Relaxed structures from a DFT study of the aqueous cleavage of the Si-N bond of Si(NH2)F2-N(SiH3)2 (a cluster model of silicon nitride) by water (helped by NH3); 3 further explicit waters

They can include metastable forms and fragments. Learned potentials proposed many of the starting structures.

The reactants' complex (2 F, 19 H, 3 N, 4 O and 3 Si atoms, singlet), relaxed in B3LYP-D4 in a continuum of water:
31
pbc="F F F"
N 1.38 -1.014 -1.201
Si -0.161 -1.599 -1.522
F -0.234 -1.982 -3.087
F -0.437 -3.03 -0.826
N -1.446 -0.605 -1.026
Si -1.536 1.086 -1.505
Si -2.813 -1.247 -0.118
O 0.219 -2.236 2.665
N 1.166 3.692 -0.604
O 2.467 -2.633 1.061
O -0.298 0.42 2.289
O 1.62 1.296 0.584
H 1.505 -0.176 -0.615
H 2.115 -1.102 -1.901
H -0.365 1.38 -2.361
H -1.535 1.968 -0.317
H -2.784 1.325 -2.27
H -3.558 -2.249 -0.917
H -2.375 -1.869 1.15
H -3.695 -0.09 0.168
H 0.006 -1.277 2.535
H -0.533 -2.709 2.28
H 1.865 4.409 -0.394
H 1.141 3.597 -1.623
H 0.259 4.075 -0.325
H 2.186 -2.157 0.253
H 1.691 -2.531 1.66
H -0.214 0.92 3.114
H 0.403 0.787 1.69
H 1.47 2.202 0.153
H 2.488 1.349 1.011

The products' complex (2 F, 19 H, 3 N, 4 O and 3 Si atoms, singlet), relaxed in B3LYP-D4 in a continuum of water:
31
pbc="F F F"
N -1.156 1.843 -1.534
Si -0.289 0.21 -2.213
F -0.698 0.76 -3.703
F 0.336 -1.214 -2.903
N -0.82 -0.902 1.655
Si -0.798 0.525 2.647
Si -1.169 -2.525 2.172
O 1.925 -1.035 0.532
N 1.679 2.899 -0.275
O -1.432 -0.619 -1.328
O 1.164 0.64 -1.59
O 1.546 -3.176 -1.262
H -0.738 2.698 -1.914
H -2.148 1.867 -1.79
H -0.306 1.654 1.82
H 0.111 0.291 3.795
H -2.134 0.894 3.188
H -0.601 -3.485 1.195
H -2.626 -2.799 2.296
H -0.543 -2.715 3.503
H 1.766 -0.428 -0.225
H 1.068 -1.021 1.01
H 1.146 2.963 0.595
H -1.108 -0.718 0.682
H 2.668 2.898 -0.013
H 1.514 3.769 -0.788
H -1.409 -1.581 -1.445
H 1.314 1.532 -1.107
H 1.734 -2.532 -0.544
H 1.123 -2.618 -1.94
H -1.117 1.924 -0.513

An intermediate (2 F, 19 H, 3 N, 4 O and 3 Si atoms, singlet), relaxed in B3LYP-D4 in a continuum of water:
31
pbc="F F F"
N -0.711 -1.697 0.411
Si -0.943 0.028 0.536
F 0.136 0.266 -0.827
F -1.936 -0.193 1.937
N -2.226 0.89 -0.305
Si -1.877 1.683 -1.813
Si -3.818 0.911 0.396
O 1.61 -2.433 1.785
N 2.732 1.243 0.487
O 0.159 0.939 1.442
O 3.405 -1.42 -0.06
O 1.707 -1.406 -2.278
H -0.463 -2.07 -0.503
H 0.759 -2.147 1.338
H -1.571 0.748 -2.926
H -0.773 2.669 -1.709
H -3.089 2.444 -2.218
H -4.344 -0.449 0.673
H -3.918 1.719 1.638
H -4.742 1.531 -0.59
H 1.647 -1.914 2.603
H 2.815 -1.829 0.62
H 1.764 1.188 0.89
H 2.712 1.795 -0.376
H 3.064 0.267 0.274
H 3.369 1.691 1.153
H -0.073 1.032 2.376
H 2.893 -1.493 -0.899
H 1.095 -0.778 -1.839
H 2.042 -0.931 -3.053
H -1.427 -2.282 0.837

An intermediate (2 F, 19 H, 3 N, 4 O and 3 Si atoms, singlet), relaxed in B3LYP-D4 in a continuum of water:
31
pbc="F F F"
N -1.108 -2.286 -0.668
Si -0.406 -0.621 0.182
F 0.36 -0.319 -1.325
F -1.211 -1.11 1.628
N -1.931 0.26 -0.382
Si -1.868 1.133 -1.863
Si -3.352 0.171 0.583
O 2.223 0.701 2.817
N 2.383 1.68 -0.61
O 0.276 0.838 0.928
O 1.015 -1.551 0.65
O 3.412 -0.92 -0.313
H -1.562 -2.096 -1.564
H -0.362 -2.964 -0.841
H -3.141 1.885 -2.046
H -1.726 0.271 -3.072
H -0.778 2.145 -1.916
H -3.85 -1.218 0.787
H -3.221 0.793 1.929
H -4.455 0.904 -0.102
H 1.49 0.735 2.151
H 2.884 0.12 2.413
H 1.514 1.489 -0.043
H 2.128 1.907 -1.576
H 2.945 0.799 -0.586
H 2.918 2.455 -0.207
H -0.396 1.524 1.045
H 1.031 -1.736 1.598
H 4.059 -1.047 0.397
H 2.531 -1.193 0.08
H -1.801 -2.749 -0.075

An intermediate (2 F, 19 H, 3 N, 4 O and 3 Si atoms, singlet), relaxed in B3LYP-D4 in a continuum of water:
31
pbc="F F F"
N 0.099 1.662 -1.962
Si -0.046 0.149 -1.139
F 1.318 -0.74 -0.895
F -0.326 -0.694 -2.591
N -1.49 -0.452 -0.372
Si -2.168 -1.958 -0.929
Si -2.402 0.515 0.755
O 0.401 1.067 0.469
N 0.114 -2.942 1.96
O 2.832 2.306 -2.308
O 0.976 -0.44 2.473
O 2.406 2.772 0.353
H -0.084 2.522 -1.448
H -0.323 1.715 -2.887
H -1.109 -2.968 -1.161
H -2.989 -1.827 -2.16
H -3.056 -2.477 0.144
H -1.944 0.384 2.16
H -2.378 1.948 0.378
H -3.813 0.051 0.7
H 1.162 1.729 0.428
H 0.61 0.461 1.267
H -0.905 -3.017 2.018
H 0.38 -3.244 1.02
H 0.494 -3.636 2.609
H 1.885 2.001 -2.3
H 3.352 1.511 -2.502
H 0.64 -1.387 2.299
H 0.497 -0.138 3.26
H 2.735 2.639 -0.571
H 3.131 2.488 0.931

An intermediate (2 F, 19 H, 3 N, 4 O and 3 Si atoms, singlet), relaxed in B3LYP-D4 in a continuum of water:
31
pbc="F F F"
N -0.242 -1.694 -0.815
Si -0.382 0.116 -0.37
F 0.453 0.434 -1.833
F -1.204 -0.434 1.057
N -1.799 0.97 -0.909
Si -1.712 1.889 -2.394
Si -3.268 0.898 0.036
O 2.018 -0.919 2.389
N 2.93 1.979 -0.556
O 0.817 0.755 0.564
O -0.491 -1.728 3.382
O 2.115 -2.755 0.366
H 0.64 -2.107 -0.419
H -1.015 -2.256 -0.446
H -0.613 2.885 -2.383
H -2.984 2.644 -2.528
H -1.58 1.037 -3.601
H -3.781 -0.485 0.188
H -3.13 1.512 1.379
H -4.306 1.669 -0.694
H 1.61 -0.247 1.791
H 1.246 -1.272 2.883
H 3.575 2.369 0.136
H 2.644 2.753 -1.16
H 2.91 -2.596 -0.165
H 3.476 1.341 -1.139
H 1.6 1.209 0.094
H -0.668 -2.676 3.283
H 2.183 -2.124 1.129
H -0.84 -1.322 2.562
H -0.202 -1.844 -1.828

An intermediate (2 F, 19 H, 3 N, 4 O and 3 Si atoms, singlet), relaxed in B3LYP-D4 in a continuum of water:
31
pbc="F F F"
N -0.789 -1.374 -1.74
Si -0.224 -0.05 -0.373
F 0.598 0.737 -1.645
F -0.97 -1.093 0.756
N -1.76 0.897 -0.659
Si -1.791 2.077 -1.915
Si -3.129 0.571 0.337
O 1.155 0.106 3.25
N 3.564 0.069 -0.558
O 0.415 1.015 0.857
O 1.293 -1.089 -0.191
O 1.707 -2.317 2.164
H -0.861 -0.95 -2.669
H -0.139 -2.159 -1.821
H -0.808 3.179 -1.728
H -3.136 2.712 -1.957
H -1.555 1.501 -3.269
H -4.218 1.529 0.003
H -3.696 -0.793 0.143
H -2.853 0.732 1.79
H 0.837 0.472 2.374
H 0.382 0.134 3.833
H 3.819 0.109 -1.548
H 4.33 -0.403 -0.07
H 1.492 -1.506 2.695
H 3.54 1.033 -0.217
H -0.14 1.8 0.957
H 1.376 -1.602 0.661
H 1.036 -2.97 2.411
H 2.234 -0.598 -0.351
H -1.708 -1.768 -1.521

An intermediate (2 F, 19 H, 3 N, 4 O and 3 Si atoms, singlet), relaxed in B3LYP-D4 in a continuum of water:
31
pbc="F F F"
N -1.437 2.711 0.662
Si -1.034 0.885 0.102
F -2.388 0.367 1.026
F -2.098 1.137 -1.225
N -0.823 -0.991 -0.511
Si -1.508 -2.22 0.604
Si -1.264 -1.253 -2.233
O 2.608 0.14 1.983
N 1.953 -1.63 -0.586
O 0.314 1.422 -0.83
O 0.011 0.648 1.461
O 2.966 1.818 -0.274
H -2.174 2.75 1.373
H -1.749 3.296 -0.119
H -1.138 -1.923 1.999
H -2.97 -2.301 0.417
H -0.907 -3.519 0.215
H -0.742 -2.596 -2.593
H -2.731 -1.266 -2.387
H -0.61 -0.246 -3.087
H 2.794 0.528 2.85
H 1.646 0.325 1.814
H 2.422 -1.162 -1.364
H 0.232 -1.173 -0.497
H 2.134 -2.63 -0.688
H 2.423 -1.322 0.268
H 0.085 1.685 -1.73
H -0.464 0.371 2.255
H 3.05 1.274 0.536
H 2.012 1.709 -0.503
H -0.611 3.164 1.063
